DFT results

At the TASK level, Nb4N5 (I4/m) (+0.8% biaxial strain in the (001) plane) shows a calculated energy gap of 0.00 eV.